Simulation summary

GaN, arsenic incorporated on the nitrogen sublattice complexed with arsenic incorporated on the nitrogen sublattice, charge +2, atom: Ga with 2 N at 1.85 Å, 2 As at 2.33 Å and 1 Ga at 2.70 Å, 2.3 Å from the defect / DFT (r2SCAN) / ground-state q_Bader(Ga) 1.26 e / Δq_Bader(Ga) relative to the pristine bulk -0.35 e
3C-SiC, interstitial ruthenium diffusion, path: the lowest for long-range travel, charge +2 / DFT-PBEsol (remark: not checked against measurements) / migration barrier Em 2.97 eV
reaction Sc(N(CH3)2)3(g) + 6 [AlH(CH3)2]2(g) → Al3Sc(s) + 9 Al(CH3)3(g) + 3 HCN(g) + 9 H2(g) / optB88-vdW//rev-vdW-DF2 (remark: this method missed its lab check, putting depositions too far uphill) / reaction energy without zero-point or thermal corrections 9.30 eV / ΔG_rxn (200 °C, each gas at 1 bar) -1.70 eV / ΔG_rxn (300 °C, each gas at 1 bar) -3.69 eV / ΔG_rxn (400 °C, each gas at 1 bar) -5.69 eV
the gas-phase dissociative ionization e⁻ + SnCl3(NHtBu) → SnCl3 + NHtBu⁺ (rearranged) + 2 e⁻ / ωB97M-V//ωB97X-D3(BJ) (remark: not checked against measurements) / 0 K thermochemical limit for the reaction 7.80 eV
rutile-phase TiO2 containing 1 Al in place of Ti and 1 F in place of O per 8 formula units, lowest-energy config. found, (110) film strained to match SnO2, s.g. P1, ideal rutile axes a ≤ b, monodomain, 0 K, const. strain / r2SCAN+rVV10 with PBEsol's Born charges and ε∞ (remark: this method missed its lab check; the cell is polar, so this may be a frozen ferroelectric's response; r2SCAN+rVV10 missed a lab check of how strain shifts anatase's soft mode; undoped rutile TiO2 comes out much too soft) / out-of-plane ΔP at 1 MV/cm (softer polarity) 3.58 μC cm⁻² / out-of-plane Wst at 1 MV/cm (softer field polarity) 1.81 J/cm³
amorphous In-Zn oxide (In:Zn = 1:2), O atom (bonded to 4 Zn; 3.39 Å from the defect) at an O vacancy holding two H (charge +2; as one H on metal and a hydroxyl; the missing O was bonded to 2 In and 2 Zn; nearest metals Zn at 2.0 Å, In at 2.1 Å, In at 2.6 Å, Zn at 3.0 Å and Zn at 3.0 Å) / HSE06 on r2SCAN geometries (remark: such values missed their lab check; a learned potential made the glass) / C_Q(¹⁷O) 2.92 MHz
a-In–Ga–Zn–O with cation ratio In:Ga:Zn = 3:2:1, Ga atom (bonded to 5 O; 3.46 Å from the defect) at an O vacancy holding one H (charge -1; as H on metal; the missing O was bonded to 2 In and 2 Ga; nearest metals In at 2.0 Å, In at 2.3 Å, Ga at 2.3 Å, Ga at 2.3 Å and In at 2.9 Å) / LAK on r2SCAN geometries (remark: such values missed their lab check; a learned potential made the glass; it may ionize in a larger cell; metals trap two of the electrons, and in HSE06 such forms are almost never as stable as charge +1; the sign means little, as η is near 1) / quadrupole interaction constant C_Q of the ⁷¹Ga nucleus 16.6 MHz
Mg/Zr co-doped rocksalt GaN with 12.5% Mg and 12.5% Zr on the cation sites, zero external stress, random alloy modelled by one Ga36Mg6Zr6N48 SQS / DFT (r2SCAN) (remark: the same calculation in r2SCAN+rVV10 missed its lab check) / energy above the wurtzite phase 553.0 meV per formula unit
amorphous gallium-zinc oxide (1:1 Ga:Zn), O atom (bonded to 2 Ga and 1 Zn; 3.28 Å from the defect) at an O vacancy holding one H (charge +1; as H on metal; the missing O was bonded to 2 Ga and 2 Zn; nearest metals Zn at 1.6 Å, Zn at 1.9 Å, Ga at 3.1 Å, Zn at 3.1 Å and Ga at 3.2 Å) / DFT (r2SCAN) (remark: not checked against measurements; a learned potential made the glass; includes a lasting rearrangement of the glass; without the cell's charged background, about 0.2 eV higher per unit of positive charge; with the core hole its sign may differ) / initial-state O 1s binding energy relative to the average for oxygen in the defect-free film 0.34 eV / initial-state O 1s core-level binding energy shift relative to the same atom in the defect-free structure -0.05 eV
3 H added to a Ga vacancy near the interface of a-Al2O3 deposited on a-InGa3Zn2O8, d_int = 2.2 Å (in a-InGa3Zn2O8, from interface #1) / DFT (r2SCAN) (remark: one site in one model; the glass itself may hold the carrier; includes a wider rearrangement of the stack; the same calculation in HSE06 missed its lab check) / defect level (+3/+2) above EV of a-InGa3Zn2O8 0.08 eV / defect level (+2/0) above EV of a-InGa3Zn2O8 0.13 eV
gaseous Li(OAc), name: (acetato)lithium / r2SCAN-D4//ωB97X-D3(BJ) (remark: not checked against measurements) / IE_v 9.62 eV / IP_ad 8.74 eV
acac* + CH3CH2OH* → Hacac* + CH3CH2O* on Ru(0001), Hacac: acetylacetone (enol), acac: acetylacetonate / harmonic transition-state theory on rev-vdW-DF2 (remark: this method missed its lab check on barriers) / common logarithm of the rate constant of the forward reaction in s⁻¹ per site, at 200 °C and unit coverages 13.0 / common logarithm of the rate constant of the forward reaction in s⁻¹ per site, at 300 °C and unit coverages 12.9 / common logarithm of the rate constant of the forward reaction in s⁻¹ per site, at 400 °C and unit coverages 12.9 / log10 of the backward rate constant in site⁻¹ s⁻¹ at 300 °C and unit coverages 11.9
amorphous Si3N4 surface with 4.3 NH2 nm⁻² and 4.3 NH nm⁻², reaction Mo(cht)(CO)3 → Mo(cht)(CO)2* + CO (Mo(cht)(CO)3 = tricarbonyl(cycloheptatriene)molybdenum) at a full inhibitor layer of acetylacetone (enol) (bound by Hacac + NH2* → C5H7O2* + NH3; 3.4 per nm²), less one molecule per cell,, 1.16 nm² supercell, gas pressure 10 Pa / transition-state theory on HSE06-D3(BJ)//r2SCAN+rVV10 (remark: not checked against measurements; from a constrained structure, not a true saddle; its edge-sharing tetrahedra may be unusually reactive; one patch of a glass that a learned potential made; the separated products may be too high; the slab has a lower form; with estimated vibrations) / log10 of the net turnover frequency in s⁻¹ at 150 °C, neglecting competing reactions -31.0 / log10 of the net turnover frequency in s⁻¹ at 250 °C, neglecting competing reactions -25.4 / log10 of the net turnover frequency in s⁻¹ at 350 °C, neglecting competing reactions -21.6
reaction Rh(Me-amd)(CO)2* → Rh(CO)2* + Me-amd* on Si-terminated MnP-type RhSi(011) (axes b < a < c), Me-amd: N,N'-dimethylacetamidinate / optB88-vdW//rev-vdW-DF2 (remark: the same calculation in rev-vdW-DF2 missed its lab check; no saddle, as the path falls straight to the products; the top lies below the separated reactants or products) / energy barrier of the proposed pathway from the adsorbed reactant -0.02 eV / barrier along the proposed path, relative to the gas-phase reactant -3.63 eV
amorphous gallium-zinc oxide (1:5 Ga:Zn), Zn atom (neighbours O at 1.91, 1.91 and 1.95 Å; nearest metal Zn at 2.82 Å; 2.28 Å from the defect) at an O vacancy (charge +2; the missing O was bonded to 1 Ga and 2 Zn; nearest metals Zn at 2.3 Å, Zn at 2.6 Å, Zn at 2.7 Å, Zn at 2.7 Å and Ga at 3.1 Å) / DFT (r2SCAN) (remark: not checked against measurements; a learned potential made the glass; includes a lasting rearrangement of the glass; without the cell's charged background, about 0.2 eV higher per unit of positive charge; with the core hole its sign may differ) / initial-state Zn 1s binding energy relative to the average for zinc in the defect-free film 0.63 eV / initial-state Zn 1s core-level binding energy shift relative to the same atom in the defect-free structure 1.18 eV
wurtzite-type AlN with boron substituted on 12.5% and gadolinium on 12.5% of the cation sites, zero external stress, random alloy modelled by one Al36B6Gd6N48 SQS / hybrid DFT (HSE06) (remark: this method missed its lab check; 4f levels left out) / calculated electronic band gap (counting any defect levels) 3.74 eV
SiGe (F-43m) at a substitutional Pb doping level of 7.3×10²⁰ cm⁻³ (Ge-site dopant fraction x = 3.12%), non-SOC calculation, ordered alloy host at its undoped r2SCAN lattice constants, periodic neutral impurity array / HSE06 on r2SCAN geometries (remark: not checked against measurements) / doped-to-undoped conduction band velocity ratio at the filling level for one electron per dopant, corrected for supercell band folding 1 / unfolded conduction band (CB) weight at the Fermi level for an electron density equal to the dopant density 96 % / Pb contribution to the conduction band at the energy reached by filling it with one electron per dopant 2.2 % / pre-doping CB weight on the replaced atom at EF for 1 e⁻ per dopant 1.7 %
formation of IrCl2* and SiCl4* from IrCl3* and SiCl3* on the Si-terminated (011) facet of IrSi (unit cell with b < a < c) / harmonic transition-state theory on rev-vdW-DF2 (remark: this method missed its lab check on barriers; a bond is so stretched that an adsorbate may be little more than its pieces; the barrier may be far too high, as the path may not begin at the reactant's lowest pose; the path may not begin at the reactant's pose; further bonds break past the saddle) / common logarithm of the rate constant of the forward reaction in s⁻¹ per site, at 200 °C and unit coverages -4.1 / common logarithm of the rate constant of the forward reaction in s⁻¹ per site, at 300 °C and unit coverages -1.2 / common logarithm of the rate constant of the forward reaction in s⁻¹ per site, at 400 °C and unit coverages 0.8
Nb3AsTe3 in #176, r2SCAN-relaxed structure / r2SCAN+SOC / average Fermi velocity 2.71 ×10⁵ m/s
Mo–Tc pair (neutral atoms, isolated), lowest-lying state found, measured from the free-atom dissociation limit / scalar-relativistic MP2 (remark: not checked against measurements; less sure, as one determinant describes the pair poorly; far from CCSD(T), as second order isn't enough) / interaction energy at a separation of 1.6 Å -4.285 eV / interaction energy at a separation of 1.8 Å -10.69 eV
bare Mo(110), MoO2Cl2 adsorbed on a full inhibitor layer of acetylacetone (enol) (bound by Hacac → C5H7O2* + ½ H2; 3.3 per nm²), less one molecule per cell,, 1.54 nm² cell / optB88-vdW//r2SCAN+rVV10 (remark: not checked against measurements; its electronic state is in doubt) / adsorption energy for molecular (undissociated) adsorption, negative if favorable -2.94 eV
hydroxylated α-Al2O3(0001) surface (15.3 bridging OH nm⁻²), reaction O-H* + SiH3(NSi2H6) → O-SiH3* + disilazane (first ligand exchange), surface cell area 1.37 nm² / r2SCAN+rVV10 / ΔZPE‡ (transition state minus adsorbed state) -0.11 eV / ZPE(TS) − ZPE(separated reactants) -0.10 eV / ZPE shift of the initial-state adsorption energy (before reaction) 0.01 eV / ΔE_ZPE of the overall reaction, from separated reactants to separated products 0.01 eV
a-In–Ga–Zn–O with cation ratio In:Ga:Zn = 4:1:1, In atom (bonded to 5 O; 2.44 Å from the defect) at interstitial H (charge -1; as a hydroxyl; nearest metals In at 2.4 Å, In at 2.4 Å, In at 2.5 Å, In at 2.9 Å and Ga at 3.0 Å) / LAK on r2SCAN geometries (remark: such values missed their lab check, which had only other elements; a learned potential made the glass; metals trap two of the electrons, and in HSE06 such forms are almost never as stable as charge +1; includes a lasting rearrangement of the glass) / quadrupole coupling constant C_Q of ¹¹⁵In -251 MHz
gas-phase reaction Hf(iPr)Cl3 → HfCl3 + iPr / ωB97M(2)//PBE0-D3(BJ) (remark: not checked against measurements) / BDE at 298 K 293.6 kJ mol⁻¹
O–Cd pair (neutral atoms, isolated), lowest electronic state found, unrestricted calculation / scalar-relativistic MP2 (remark: unlike r2SCAN's) / net number of unpaired spins at a separation of 2 Å 0.00
4H phase of LaLuO3, cell relaxed at zero pressure / r2SCAN+rVV10 (remark: not checked against measurements; the 4H hexagonal cell is probably only metastable; the 4H hexagonal cell's phonons weren't tested) / energy difference ΔE relative to the perovskite structure 685.7 meV per formula unit
gas-phase reaction Al(C2H5)Br2 → AlHBr2 + C2H4 / rev-vdW-DF2//PBE0-D3(BJ) (remark: the same calculation in ωB97M-V missed its lab check) / heat of reaction, ΔH, at 298 K 123.1 kJ mol⁻¹
gaseous V(OMe)4⁻, anion of: tetramethoxovanadium / ωB97M-V//ωB97X-D3(BJ) / spin multiplicity of the ground state 3
Ge–Kr pair (neutral atoms, isolated), lowest state found, impact parameter b = 0, vs. Ecm / scalar-relativistic PBE0 (remark: not checked against measurements) / distance of closest approach r0 at E = 1000 eV 0.609 Å / distance of closest approach r0 at E = 3000 eV 0.4229 Å
diamond cubic Si in Fd-3m, Se on Si's site next to interstitial O, charge 0, Cs symmetry, local vibrational mode: the highest of 2, an asymmetric Si-O-Si stretch / DFT (r2SCAN) / harmonic vibrational wavenumber 1108 1/cm / harmonic frequency calculated in the 64-atom host supercell with one k-point 1117 1/cm / ω_harm (¹⁶O→¹⁸O at defect O) 1058 1/cm
isolated slab with 2 metal-atom layers built from bulk ferroelectric Pca21 Hf0.5Zr0.5O2 in the (111) orientation, polar c axis, alternating Hf/Zr planes, 4 × (O → 2 F) per 45 Å² surface cell on each side / one-shot HSE06 on r2SCAN+rVV10 orbitals and geometries (remark: not checked against measurements; it may have no barrier to the lower form; only metastable; the k-mesh can miss a band edge) / Eea relative to the bulk conduction-band edge (positively polarised face) 4.70 eV / Eea relative to the bulk conduction-band edge (negatively polarised face) 5.13 eV
the asymmetric 48.2° grain boundary (5 -7 1)/(-1 -1 1) (Σ15) in CsCl-type IrAl / RPBE (remark: not checked against measurements) / specific grain boundary energy 1.34 J/m^2